{"formula": "Sc3CuAg2", "sg": "P4/mmm", "xc": "DFT (r2SCAN)", "n(Sc 3d) per atom summed over filled states": 1.9, "centre of gravity of the occupied Sc 3d states with respect to the Fermi energy [eV]": -1.77, "n(Cu 3d) per atom summed over filled states": 9.7, "centre of gravity of the occupied Cu 3d states with respect to the Fermi energy [eV]": -3.32, "n(Ag 4d) per atom summed over filled states": 9.7, "centre of gravity of the occupied Ag 4d states with respect to the Fermi energy [eV]": -5.39}
{"formula": "Ba2MgRh4Sn3", "sg": "P-4m2", "xc": "DFT (r2SCAN)", "n(Sn 5p) per atom summed over filled states": 2.9, "centre of gravity of the occupied Sn 5p states with respect to the Fermi energy [eV]": -2.90}